Simulation summary

r2SCAN+rVV10 run on Pca2₁ HfO2, (001) film at +1% biaxial strain, uniform polarization reversal through the tetragonal structure finished: mean travel of the anions relative to the cations = 0.554 Å, effective charge of an anion over its travel = -1.91 e
HSE06 on r2SCAN geometries run on InGaZnO4 in a low-density amorphous state at 5.24 g/cm³, Zn atom (bonded to 4 O at 1.94 to 2.04 Å), defect-free, quenched sample 2 (remark: such values missed their lab check; a learned potential made the glass; the sign means little, as η is near 1) finished: quadrupole coupling C_Q of ⁶⁷Zn = -13.8 MHz
harmonic transition-state theory on rev-vdW-DF2 run on the reaction Al(CH3)ClF* → Al(CH3)Cl* + F* on Al-terminated Al3Ta(110) (remark: this method missed its lab check on barriers) finished: log10 of the forward rate constant in s⁻¹ (200 °C) = 6.1, log10 of the forward rate constant in s⁻¹ (300 °C) = 7.5, log10 of the forward rate constant in s⁻¹ (400 °C) = 8.5, log10 of the backward rate constant in s⁻¹ (300 °C, per site at unit coverages) = 13.1, log10 of the reaction probability per collision from the gas (300 °C) = 0.0
r2SCAN+rVV10 run on (111) surface of iridium with 25% of its fcc hollows occupied by oxygen in a 2×2 superstructure, C atom (in C2H5Zn; bonded to 2 H, C and Zn) of reacted ZnEt2 (split into C2H5Zn (on Ir) and C2H5 (on Ir)), coverage 0.98 per nm² (remark: other products may be lower) finished: bond length C-H = 1.09 Å, bond length C-C = 1.53 Å, bond length C-Zn = 1.94 Å, height above the adsorbate-free surface's top heavy atom = 2.7 Å
r2SCAN-D4//ωB97X-D3(BJ) run on gas-phase ion-pair formation e⁻ + SiEt2 → SiEt⁺ + C2H5⁻ + e⁻ (remark: not checked against measurements) finished: thermochemical threshold energy at 0 K = 10.00 eV
rev-vdW-DF2 run on (101) surface of α-cristobalite SiO2 with 4.9 Q³ silanols/nm², band of the skeletal bend at N bonded to two C and Hf (mixed with the Hf-N stretch of N bonded to two C and Hf; rock of CH3 bonded to N; one mode per cell) at the reacting site after the step O-H* + HfCp(NMe2)3 → O-Hf(C5H5)(NMe2)2* + HNMe2, 1.6 nm² cell (remark: such values missed their lab check in r2SCAN+rVV10; the product may have lower forms) finished: harmonic wavenumber = 479 cm-1
transition-state theory on optB88-vdW//r2SCAN+rVV10 run on bare TiN(100) slab, chlorotrimethylsilane adsorbed, 1.16 nm² cell, gas at 10 Pa (remark: not checked against measurements; its electronic state is in doubt) finished: log10 of the equilibrium fractional coverage by the intact molecule, ignoring reactions (250 °C) = -5.9
rev-vdW-DF2 run on AbA-BaB-stacked bilayer of Janus H-WSTe (Te-W-S, bottom to top) on WSe2, sites lettered from the bottom, anions in capitals, strained to a common lattice (remark: not checked against measurements) finished: valence band maximum relative to the vacuum above = -6.001 eV, conduction band minimum relative to the vacuum above = -5.115 eV
optB88-vdW//rev-vdW-DF2 run on C2H4(ads) → 2 CH2(ads) on Ru(0001) (remark: not checked against measurements) finished: reaction energy (each species adsorbed separately) = -0.03 eV
RPBE run on Cl replacing Si at the coincidence-lattice interface between Ru(0001) and Si-terminated CoSi2(111), one solute atom per 0.86 nm², matched at 7:13 surface cells, rotated by 5.2°, Ru strained by 2% and 2% (remark: the same calculation in r2SCAN missed its lab check; an idealized interface, with no sites tried inside the Ru; the conductor would break within itself first) finished: Rice-Wang change in the work of separation per solute atom (negative if embrittling) (solute on the CoSi2 fracture surface) = -3.05 eV
B2GP-PLYP-D3(BJ)//ωB97X-D3(BJ) run on the gas-phase dissociative ionization e⁻ + SiFClBr → SiFCl + Br⁺ + 2 e⁻ (remark: not checked against measurements) finished: thermochemical threshold energy at 0 K = 13.74 eV
DFT (LDA) run on 3-layer MoS2 with AbA BcB AbA stacking, sites lettered from the bottom, anions in capitals, doped by two symmetric gates, carriers at 300 K, atoms held fixed (remark: not checked against measurements) finished: share of the carriers on layer 1 from the bottom with 0.3×10¹³ holes per cm² = 0.20, share of the carriers on layer 2 from the bottom with 0.3×10¹³ holes per cm² = 0.61, share of the carriers on layer 3 from the bottom with 0.3×10¹³ holes per cm² = 0.20, share of the carriers on layer 1 from the bottom with 0.3×10¹³ electrons per cm² = 0.31, share of the carriers on layer 2 from the bottom with 0.3×10¹³ electrons per cm² = 0.38, share of the carriers on layer 3 from the bottom with 0.3×10¹³ electrons per cm² = 0.31
r2SCAN+rVV10//rev-vdW-DF2 run on Cp adsorbed on Si-terminated CoSi2(111) (remark: the same calculation in rev-vdW-DF2 missed its lab check) finished: formation energy (against CH4(g) and H2(g)) = 5.90 eV
rev-vdW-DF2 run on reaction Al(C2H5)(EtCp)* → Al(C2H5)* + (EtCp)* on Al-terminated RuAl(100) finished: Al-C distance in the transition state (breaking bond) = 2.55 Å, magnitude of the transition state's imaginary frequency (rigid slab) = 43 cm-1, net Bader charge on the adsorbate in the transition state = -0.92 e, zero-point correction to the forward barrier = -0.02 eV
transition-state theory on r2SCAN+rVV10 run on hydroxylated monoclinic ZrO2(-111) with 4.5 bridging OH nm⁻², HfCl4 adsorbed on a full inhibitor layer of butanal (bound by butanal + H* → C4H9O*; 3.0 per nm²), 1.33 nm² cell, gas at 10 Pa (remark: not checked against measurements; with estimated vibrations) finished: log10 of the equilibrium fractional coverage by the intact molecule, ignoring reactions (250 °C) = 0.0
B3LYP-D4/C-PCM run on first transition state in the aqueous cleavage of the Si-O bond of Si(OH)-O at a bridgehead of the cage Si(OSiH2O)3SiH (a cluster model of SiO2) by HF with H3O⁺, 3 further explicit waters, etchant at 1 mol/L, its parts already together, associative path; at this point: Si-F forms and H transfer finished: Si-O distance (bond to the leaving group) = 1.634 Å, magnitude of the imaginary frequency = 219 cm-1, Si-F distance (forming bond) = 2.123 Å, angle between the forming bond and the bond to the leaving group = 84 degrees